Calculations on an intermediate in the gas-phase exchange of ligands between AlF₃ and TiCl₄ to give AlClF₂ and TiCl₃F (singlet state, old and new bonds both present) with ωB97X-D3(BJ) yield an aluminum–fluorine distance for the bond that the reaction cleaves of 1.75 Å, a Mayer bond order of the Al–F bond broken in the reaction of 0.69, a titanium–chlorine distance for the bond that the reaction cleaves of 2.42 Å, a Mayer bond order of the Ti–Cl bond broken in the reaction of 0.65, a distance between the Al and Cl atoms that become bonded in the reaction of 2.23 Å and an aluminum-chlorine bond order from Mayer analysis for the bond that the reaction forms of 0.69.
With ωB97X-D3(BJ), we obtain for an intermediate in the gas-phase exchange of ligands between TiF₄ and Al(C₂H₅)₃ to give Ti(C₂H₅)F₃ and Al(C₂H₅)₂F (singlet state, old and new bonds both present) a distance between the Al and F atoms that become bonded in the reaction of 1.76 Å and an aluminum-fluorine bond order from Mayer analysis for the bond that the reaction forms of 0.65.
Calculations on gaseous AlF3(OMe2) with PBE0-D3(BJ) yield a R(Al-F), central atom-ligand of 1.654 Å, a R(Al-O), central atom-ligand of 1.898 Å, an IAO charge on the central Al of 1.65 e and a q(Al) of the central atom from Bader analysis of 2.58 e.
With ωB97X-D3(BJ), we obtain for an intermediate in the gas-phase exchange of ligands between NbF₅ and Al(CH₃)₃ to give Nb(CH₃)F₄ and Al(CH₃)₂F (singlet state, old and new bonds both present) a distance between the Al and F atoms that become bonded in the reaction of 1.80 Å and an aluminum-fluorine bond order from Mayer analysis for the bond that the reaction forms of 0.58.
Calculations on the product-side complex on the gas-phase ligand-exchange pathway from InF₃ + AlCl₃ to InClF₂ + AlCl₂F (total electron spin 0) with ωB97X-D3(BJ) yield a distance between the Al and F atoms that become bonded in the reaction of 1.64 Å and an aluminum-fluorine bond order from Mayer analysis for the bond that the reaction forms of 1.15.
With ωB97X-D3(BJ), we obtain for the transition state for the gas-phase ligand-exchange reaction MoF₆ + AlH(CH₃)₂ → MoHF₅ + Al(CH₃)₂F (S = 0 pathway, step 1 of 2) a distance between the Al and F atoms that become bonded in the reaction of 2.08 Å and an aluminum-fluorine bond order from Mayer analysis for the bond that the reaction forms of 0.20.
With ωB97X-V, we obtain for an intermediate in the gas-phase exchange of ligands between MoOF₄ and AlH(CH₃)₂ to give MoH(O)F₃ and Al(CH₃)₂F (singlet state, old and new bonds both present) a distance between the Al and F atoms that become bonded in the reaction of 1.75 Å and an aluminum-fluorine bond order from Mayer analysis for the bond that the reaction forms of 0.71.
Calculations on the homogeneous gas-phase protolytic reaction between AlF₃ and HI producing AlF₂I and HF with ωB97X-D3(BJ) yield a r(Al–F) of the reacting bond in the first reactant of 1.64 Å, a Mayer bond order of the reacting Al-F bond in the first reactant of 1.15, a net charge on the Al atom in reactant 1 by Hirshfeld partitioning of 0.86 e, a H–I bond length (reacting bond, second reactant) of 1.61 Å and a second-reactant Mayer bond order for the H–I bond that undergoes reaction of 0.99.